rhombohedral ordered In0.5Al0.5P0.75Sb0.25 (R3m), under biaxial strain of -1% in the (11-20) plane
functional: r²SCAN
volume: 24.9 Å³/atom

In5Ga2Sb7 (R3m)
functional: PET-OMAD-S (machine-learned potential)
volume: 32.9 Å³/atom

monoclinic Sr2Ca2Cd2P2BiSb (Cm)
functional: r²SCAN
hole mass (harmonic mean over directions): 0.321 m_e

hexagonal YMgB4 (P6/mmm), superlattice period 2 + 2
functional: r²SCAN
remark: doubtful
resistivity from phonons at 300 K (in the basal plane): 20.07 μΩ cm
resistivity from phonons at 300 K (along c): 69.38 μΩ cm
electron-phonon coupling constant λ: 0.589
electrons' mean free path at 300 K: 6.824 nm

1T-niobium diselenide
functional: r²SCAN+D3(BJ)
density of states within about 0.2 eV of the Fermi level: 0.599 states/eV per atom
mean Fermi velocity: 4.552 10⁵ m/s

trigonal TiSeTe (P-3m1)
functional: HISS
density of states within about 0.2 eV of the Fermi level: 0.251 states/eV per atom

hexagonal Ca3GaAsO3 (P63/mmc)
functional: r²SCAN
density: 3.220 g/cm³
mean distance to the nearest neighbour: 2.152 Å
lattice constant a: 5.629 Å
lattice constant c: 11.76 Å
mean distance from the Ga site to its 3 nearest neighbours: 1.737 Å

tetragonal Ta3VW4 (P4/mmm)
functional: PET-OMAD-S (machine-learned potential)
elastic constant C44: 55.34 GPa
Poisson's ratio (Hill average): 0.379
longitudinal speed of sound in a polycrystal: 4.283 km/s
transverse speed of sound in a polycrystal: 1.892 km/s
elastic Debye temperature: 252.5 K

TaW3Mo2 (Cmm2)
functional: PET-MAD-S 1.6 (machine-learned potential)
shear modulus (Hill average): 102.9 GPa
Young's modulus (Hill average): 263.3 GPa
Poisson's ratio (Hill average): 0.280
longitudinal speed of sound in a polycrystal: 4.614 km/s
transverse speed of sound in a polycrystal: 2.551 km/s
elastic Debye temperature: 334.6 K

tetragonal Sr2PdH4 (I4/mmm), same cell size and shape as Ca2PdH4
functional: r²SCAN
lowest optical phonon at the zone centre (negative if imaginary): 116.1 cm⁻¹

rhombohedral ordered CaCd0.5Zn0.5Se2 (R3m)
functional: r²SCAN+D4
hole mass (harmonic mean over directions): 0.537 m_e

monoclinic ordered Sc2P0.5As0.5Bi (P2/m)
functional: HSE
formation energy: -1.22 eV/atom

zircon-type scandium vanadate (I41/amd)
functional: HSE
lattice constant a: 6.788 Å
lattice constant c: 6.110 Å
density: 3.772 g/cm³
mean distance to the nearest neighbour: 1.768 Å
experiment: a = 6.775, c = 6.136 Å (zircon), density = 3600 kg/m³

rhombohedral Sc2InYN4 (R-3m)
functional: PET-OMAD-S (machine-learned potential)
formation energy: -1.44 eV/atom

orthorhombic HfGe (Cmcm)
functional: HSE
remark: doubtful: it includes the strain energy of another functional's geometry
energy relative to the Fm-3m structure: -18.40 meV/atom

Sc4Sb3S (Cmmm)
functional: MACE-MPA-0 (machine-learned potential)
shear modulus (Hill average): 42.13 GPa
Young's modulus (Hill average): 103.6 GPa
Poisson's ratio (Hill average): 0.230
longitudinal speed of sound in a polycrystal: 4.877 km/s
transverse speed of sound in a polycrystal: 2.889 km/s
elastic Debye temperature: 331.5 K

trigonal Sc3As2S (P-3m1)
functional: TM
volume: 19.3 Å³/atom

rhombohedral HgBe3S3Se (R3m)
functional: r²SCAN
lowest optical phonon at the zone centre (negative if imaginary): 35.79 cm⁻¹
mean electronic relative permittivity: 5.934
long-wavelength refractive index (mean over directions): 2.436

trigonal In4Ga2P3As3 (P3m1), at 4 gigapascals
functional: GGA-PBEsol
volume: 23.6 Å³/atom

tetragonal ditantalum silicide (Ta2Si) (I4/mcm), +2.4% (110) biaxial strain, out-of-plane dimension fixed
functional: PET-OMAD-S (machine-learned potential)
lowest optical phonon at the zone centre (negative if imaginary): 84.10 cm⁻¹

cubic PdCu4Sn (F-43m)
functional: vdW-DF-cx
formation energy: -0.09 eV/atom

trigonal Ge3S2Se4 (P-3m1)
functional: rVV10
lowest optical phonon at the zone centre (negative if imaginary): 19.64 cm⁻¹

NbRuSi (P-6m2), +2% biaxial strain in the (10-10) plane
functional: MS1
volume: 15.0 Å³/atom

tetragonal ZrSnO4 (I-4m2)
functional: rSCAN
volume: 14.1 Å³/atom